Computed values

TASK gives phosphorus substituting for silicon with added hydrogen close to the interface between HfO₂ and Si(001) (3.1 Å into the Si from interface 1, the upper (001) face of Si against HfO2) (remark: one site in one model; a metastable level in HSE06; its depth differs with its charge; the same calculation in HSE06 missed its lab check) a defect level (+1/0) above EV of silicon of 0.14 eV. hybrid DFT (HSE06) gives an O vacancy with added 2 H near the interface of SiO2 on Si(001) (model 2) (0.8 Å into the Si from interface 1) (remark: one site in one model; a metastable level; this method missed its lab check) a defect level (+2/+1) above EV of silicon of 0.29 eV and a defect level (-1/-2) above EV of silicon of 1.11 eV. hybrid DFT (HSE06) gives a Si vacancy with added H near the interface of Si₄O₅N₂ on Si(001) (3.4 Å into the Si from interface 1) (remark: one site in one model; this method missed its lab check) a defect level (+1/0) above EV of silicon of 0.10 eV and a defect level (0/-1) above EV of silicon of 0.73 eV. DFT (r2SCAN) predicts that a silicon vacancy near the interface of HfO₂/SiO₂ on the (001) surface of Si (1.7 Å into the Si from interface 1, the upper (001) face of Si against SiO2, at a site bonded to 4 Si) (remark: one site in one model; includes a wider rearrangement of the stack; the same calculation in HSE06 missed its lab check) has a defect level (0/-1) above EV of silicon of 0.39 eV. DFT (r2SCAN) predicts that a Si vacancy with added H near the interface of Si₂N₂O on Si(001) (3.5 Å into the Si from interface 1) (remark: one site in one model; one charge is only metastable; the same calculation in HSE06 missed its lab check) has a defect level (-1/-2) above EV of silicon of 0.84 eV. DFT (r2SCAN) gives boron substituting for silicon with added hydrogen close to the interface between Si₃N₄ and Si(001) (0.7 Å into the Si from interface 1) (remark: one site in one model; one charge is only metastable; includes a wider rearrangement of the stack; the same calculation in HSE06 missed its lab check) a defect level (+1/0) above EV of silicon of -0.64 eV, a defect level (0/-1) above EV of silicon of 1.26 eV, a defect level (0/-2) above EV of silicon of 1.10 eV and a defect level (-1/-2) above EV of silicon of 0.93 eV.